We ran r²SCAN on H segregant at the N-terminated Ir(111)/WC-type TaN(0001) coincidence interface (substitutional at the most loosely packed Ir site, 1.02 nm² per solute, 16:13 supercell matching, rotation 13.9°, in-plane strain in TaN of 2.7% and 2.7%) (remark: not checked against measurements; an idealized interface, with no sites tried inside the TaN; the solute relaxes over 1 Å off that site) and found that its E_seg vs. interstitial solute in bulk Ir (E_seg < 0: segregation favored) is -1.48 eV.